Calculated properties

## α-cristobalite SiO$_2$(101) at 4.9 Si-CH$_3$ groups/nm², etch step (*O)3Si(CH3) + HCl(g) → (*O)2SiCl(CH3) + *OH (HCl breaking the Si-O back bond), computational cell spanning 1.63 nm² in the surface plane
HSE06-D3(BJ)//r2SCAN+rVV10 with a CCSD(T) cluster correction results
remark: not checked against measurements
adsorption energy E$_{ads}$ before reaction (negative = exothermic): -0.33 eV
reaction energy ΔE$_r$ (product relative to isolated reactants): 0.77 eV

## beta-silicon carbide, carbon-carbon pair (C$_\text{Si}$–C$_\text{Si}$), 3C polytype, charge +2, Cs symmetry, local vibrational mode: the highest of 6, mainly a stretch of C-C
r2SCAN results
remark: the structure may be metastable in r2SCAN
ν$_{harm}$: 1112 cm^-1
wavenumber ν̃ in the harmonic approximation with both defect C atoms labelled with C-13 instead of C-12: 1089 cm^-1
harmonic vibrational frequency with carbon-13 substituted for carbon-12 at a neighboring site 1.48 Å from the defect's carbon atom: 1094 cm^-1

## reaction Ir(MeCp)(chd)* → Ir(cyclo[CH2CHCHCHCHCH])(MeCp)* + H* on Ir(211) precovered with 5.5 H per nm², 1.82 nm² cell, chd: 1,3-cyclohexadiene
optB88-vdW//rev-vdW-DF2 results
remark: the same calculation in rev-vdW-DF2 missed its lab check on clean surfaces' barriers; an adsorbate's ring lies on the surface, and has nearly left its metal
transition-state energy relative to the adsorbed reactant: 0.56 eV

## theta-alumina, Pt$_\text{i}$ diffusion, path: the lowest for long-range travel along one line, charge 0
r2SCAN results
remark: not checked against measurements
migration barrier: 0.93 eV
ΔV$_m$ (> 0 if the migration barrier rises under compression): 2.1 Å3
dE_m/dε for in-plane biaxial strain, (001) plane (ε > 0 in tension): -48 meV/%
strain coefficient of the migration energy under uniaxial tension along [100]: -15 meV/%

## aminated m-HfO$_2$(001) surface with bridging NH$_2$ and bridging OH coverages of 3.8 and 3.8 nm⁻², respectively, O atom (bonded to C, and to Hf of the surface; accepting an H bond from N) of intact adsorbed HCOOH, areal coverage of 0.95 per square nanometer
PBEsol ΔSCF on r2SCAN+rVV10 geometries results
remark: not checked against measurements; the surface is metastable, as it has a lower form; at best metastable, as a reacted form is lower; less sure, as electrons probably drifted into a level that the hole pulls down
O 1s core-level shift (CLS) from the line of O bound to C in gas-phase HCOOH: -1.21 eV

## O interstitial in amorphous Ga-Zn-O (Ga:Zn = 5:1), at a site where it rests at charge 0 as a peroxide ion, with O bonded to Ga at 1.90 Å, Ga at 2.23 Å, Zn at 2.36 Å, and O bonded to Ga at 1.96 Å, Ga at 2.08 Å, Fermi level at the conduction band minimum, against ½O2
HSE06 (relaxed in HSE06) results
remark: a learned potential made the glass; not checked against measurements, and a related check on crystals missed; one site in one model; a lower form exists
E$_f$ (q = -2): -2.43 eV

## reaction of CrO$_2$Cl$_2$ with HI to form CrO$_2$ClI and HCl in the gas phase
r2SCAN-D4//ωB97X-D3(BJ) results
remark: the same calculation in ωB97M-V missed its lab check on activation energies
ΔH‡ (298 K, singlet path, vs. separated reactants): 62.1 kJ mol⁻¹

## Si(100)-(2×1) passivated with one Cl per dimer atom (two per dimer), etch step (*Ge)(*Si)(*SiCl)SiCl + Cl(g) → (*Si)(*SiCl)SiCl2 + *Ge• (Cl• breaking the Si-Ge back bond, from the Si side; Ge in place of one of the site's Si neighbours), simulation cell with a 1.18 nm² cross-section parallel to the surface
r2SCAN+rVV10 results
remark: other bonds change too; without the halogen atom's spin-orbit coupling
zero-point energy correction to the reaction energy, from separated reactants to product: 0.03 eV

## tantalum(V) nitride (Ta$_3$N$_5$) (space group Cmcm), cobalt replacing tantalum, Wyckoff 4c, coordination shell 6 × N, avg. distance 2.08 Å, μ − μ(element) = 0 eV for Co and -1.68 eV for Ta
r2SCAN with HSE06 band edges results
remark: not checked against measurements
formation energy E$_f$ of the defect with charge +4 for a Fermi level at the top of the valence band: 1.51 eV
formation energy E$_f$ of the defect with charge +3 for a Fermi level at the top of the valence band: 1.20 eV
formation energy E$_f$ of the defect with charge +2 for a Fermi level at the top of the valence band: 2.30 eV
formation energy E$_f$ of the defect with charge -1 for a Fermi level at the top of the valence band: 6.21 eV
formation energy E$_f$ of the defect with charge -2 for a Fermi level at the top of the valence band: 7.15 eV
formation energy E$_f$ of the defect with charge -3 for a Fermi level at the top of the valence band: 8.46 eV

## exchange reaction WOF$_4$(g) + SiH(CH$_3$)$_3$(g) → WH(O)F$_3$(g) + SiF(CH$_3$)$_3$(g)
PBE0-D3(BJ)//ωB97X-D3(BJ) results
remark: not checked against measurements
H(products) − H(reactants) at 298 K: -18.0 kJ mol⁻¹

## germanium (Ge), gallium-lithium pair (Ga$_\text{Ge}$–Li$_\text{i}$), at the measured lattice, charge 0, atom: Li with 1 Ga at 2.49 Å and 9 Ge at 2.56 to 2.89 Å, part of the defect
r2SCAN ΔSCF results
remark: such values missed their lab check, which had only other elements; one k-point can split like atoms by about 0.3 eV
Li 1s core-level binding energy shift relative to interstitial Li in charge state +1: -0.38 eV
initial-state contribution to the Li 1s core-level shift relative to interstitial Li in charge state +1: -0.38 eV
Li 1s XPS shift due to final-state effects (referenced to interstitial lithium in the +1 charge state): 0.00 eV

## HZO (HfZrO$_4$) (space group Pc), titanium-yttrium pair (Ti$_\text{Hf}$–Y$_\text{Zr}$), polar orthorhombic phase, Hf and Zr in alternate (001) planes, charge -1, atom: Ti with 7 O at 1.87 to 2.43 Å, part of the defect
HSE06 ΔSCF on r2SCAN geometries results
remark: such values missed their lab check, which had only other elements
Ti 2p BE shift referenced to the titanium-on-hafnium defect with charge 0: -0.28 eV